DFT results

the reaction acac* → CH3C(O)CHC(CH2)O* + H* on Si-terminated MnP-type RhSi(011) (axes b < a < c), acac: acetylacetonate; optB88-vdW//rev-vdW-DF2 (remark: the same calculation in rev-vdW-DF2 missed its lab check); transition-state energy relative to the adsorbed reactant 0.51 eV
the reaction N2* → 2 N* on Si-terminated TiSi(210) (axes b < c < a); rev-vdW-DF2 (remark: this method missed its lab check); transition-state energy relative to the adsorbed reactant 0.86 eV; saddle-point energy with respect to the gaseous reactant 0.18 eV
the reaction N(CH3)2* → CH3NCH2* + H* on Al-terminated RuAl(100); r²SCAN+rVV10//rev-vdW-DF2 (remark: the same calculation in rev-vdW-DF2 missed its lab check); transition-state energy relative to the adsorbed reactant 1.28 eV
reaction Al(CH3CH(CH3)O)(N(CH3)2)2* → Al(CH3CH(CH3)O)(N(CH3)2)* + N(CH3)2* on Al-terminated γ-TiAl(110); optB88-vdW//rev-vdW-DF2 (remark: the same calculation in rev-vdW-DF2 missed its lab check); transition-state energy relative to the adsorbed reactant 0.67 eV; saddle-point energy with respect to the gaseous reactant -2.51 eV
reaction Ir(Me-amd)* → Ir* + Me-amd* on Al/Ir-terminated IrAl(110), Me-amd: N,N'-dimethylacetamidinate; r²SCAN+rVV10//rev-vdW-DF2 (remark: the same calculation in rev-vdW-DF2 missed its lab check); transition-state energy relative to the adsorbed reactant 0.36 eV
reaction Cu(hfac)(vtms)* → Cu(vtms)* + hfac* on Al-terminated θ-CuAl2(001), hfac: hexafluoroacetylacetonate, vtms: vinyltrimethylsilane, SiC5H12; r²SCAN+rVV10//rev-vdW-DF2 (remark: the same calculation in rev-vdW-DF2 missed its lab check; the barrier may be too low, as DFT didn't follow the whole path; it probably has a faster way to split); transition-state energy relative to the adsorbed reactant 0.23 eV; saddle-point energy with respect to the gaseous reactant -3.32 eV
C₂H₅* → CH₃CH* + H* on the Si-terminated NiSi₂(111) surface; rev-vdW-DF2 (remark: this method missed its lab check); transition-state energy relative to the adsorbed reactant 1.79 eV
the reaction Ru(chd)(CO)3* → Ru(CO)3* + chd* on Ru(0001), chd: 1,3-cyclohexadiene; RPBE//rev-vdW-DF2 (remark: only an estimate, as no saddle converged); transition-state energy relative to the adsorbed reactant 1.98 eV; saddle-point energy with respect to the gaseous reactant 0.79 eV